[r²SCAN] CaSi/Si(100) interface, with La segregation: interface energy = 0.25 J/m²
[r²SCAN] Sc5Si3/Si(111) interface, with F segregation: interface energy = -0.98 J/m²
[r²SCAN] V5Si3/c-BN(110) interface: interface energy = 4.18 J/m²
[r²SCAN] Ir/Cd2SeTe(110) interface: interface energy = 1.69 J/m²
[r²SCAN] Be2Fe/ZnO(0001) interface: interface energy = -2.32 J/m²
[r²SCAN] TiGe2 on ZnSe(001): interface energy = 0.61 J/m²
[r²SCAN] PdH/β-Ga2O3(001) interface: interface energy = 0.96 J/m²
[r²SCAN] ScH2/α-Ga2O3(0001) interface: interface energy = -4.19 J/m²
[r²SCAN] Ru2B3/diamond(110) interface: interface energy = 4.09 J/m²
[r²SCAN] Zr/diamond(111) interface: interface energy = 0.40 J/m²
[r²SCAN] YNi/GaN(10-10) interface: interface energy = -0.88 J/m²
[r²SCAN] V3Si/Si(100) interface, with La segregation: interface energy = 0.73 J/m²
[r²SCAN] LaSn3/InGaAs2(001) interface: interface energy = -0.15 J/m²
[r²SCAN] TiGe2 on Cd2SeTe(110): interface energy = 0.89 J/m²
[r²SCAN] Rh on AlGaN2(000-1): interface energy = 0.93 J/m²
[r²SCAN] CoSn2/diamond(100) interface: interface energy = 4.05 J/m²
[r²SCAN] Ru2Si on Ge(111): interface energy = 0.64 J/m²
[r²SCAN] V3Si/Si(100) interface, with Zn segregation: interface energy = 1.14 J/m²
[r²SCAN] W5Si3/InP(110) interface: interface energy = 1.55 J/m²
[r²SCAN] Nb3Sb on diamond(001): interface energy = 3.79 J/m²
[r²SCAN] PtSn4/AlGaN2(000-1) interface: interface energy = 1.92 J/m²
[r²SCAN] Zr5Si3/Si(110) interface: interface energy = 0.93 J/m²
[r²SCAN] ZrCr2/AlGaN2(10-10) interface: interface energy = 0.45 J/m²
[r²SCAN] Pd2As/AlN(000-1) interface: interface energy = 2.12 J/m²